First-principles data

formula	symmetry	case	functional	result
Co<sub>2</sub>Fe<sub>6</sub>N	-	(101) slab, ~8 Å thick, indexed on the ordered crystal's axes	r2SCAN	theoretical bandgap energy 0.00 eV
Pt<sub>2</sub>CoFe<sub>5</sub>	No. 139	neutral Pt vacancy defect, supercell of 32 atoms	SOGGA	density of states N(E) averaged over approximately E<sub>F</sub> ± 0.4 eV 1.139 states/eV per atom; spin polarisation of the electronic states near the Fermi level -39.10 %; total spin moment m<sub>s</sub> of the cell 62.32 μ_B; largest on-site spin moment 2.672 μ_B
ordered In<sub>0.5</sub>Ga<sub>0.5</sub>Se<sub>0.25</sub>S<sub>0.75</sub>	No. 42	-	r2SCAN	calculated density 4.677 g/cm³; mean nearest-neighbor separation 2.510 Å; length of lattice vector a 6.146 Å; unit cell dimension b 11.25 Å; c 11.17 Å; average distance between Se and its 2 nearest neighbours 2.433 Å
D022 tantalum trialuminide	-	Ag at the Al position (site 1 of 2), 1-in-27 replacement	r2SCAN	length of lattice vector a 3.846 Å; c 8.526 Å; average distance from the impurity site to the 12 nearest atoms 2.833 Å; change in average atomic volume 0.788 %
Al<sub>2</sub>CoZr<sub>3</sub>Hf<sub>3</sub>	No. 189	-	r2SCAN	density of states N(E) averaged over approximately E<sub>F</sub> ± 0.4 eV 0.911 states/eV per atom
TaGeSb	-	(100) slab, ~7 Å thick, indexed on the ordered crystal's axes	r2SCAN	workfunction 4.45 eV
ordered FrBr<sub>0.4</sub>I<sub>0.6</sub>	No. 12	(110)-oriented surface, d<sub>slab</sub> = 5.1 Å	r2SCAN	valence band maximum below the vacuum level 5.52 eV
NbPd3Zn2	P4/mmm	Ta substituting for Nb, 1 in 4	N12	density of states N(E) averaged over approximately E<sub>F</sub> ± 0.4 eV 0.422 states/eV per atom
TiNb<sub>2</sub>Se<sub>6</sub>	No. 12	-	r2SCAN+D3(BJ)	E<sub>form</sub> -1.07 eV atom⁻¹
ordered Hf<sub>0.5</sub>Zr<sub>0.5</sub>PtS<sub>4</sub>	No. 10	-	HSE06+D3	mean atomic volume 20.9 Å^3/atom
Co2PtNi4	Imm2	(010) surface, 8.7 Å film	PET-OMat-S (machine-learned potential)	surface energy γ 2.36 J m⁻²
GaCo<sub>3</sub>	-	(100) slab, approximately 7 Å thick, with Sn on the outermost Ga sites	r2SCAN	density of states N(E) averaged over approximately E<sub>F</sub> ± 0.2 eV 0.636 states/eV per atom; spin polarisation of the electronic states near the Fermi level -56.07 %; largest on-site spin moment 1.875 μ_B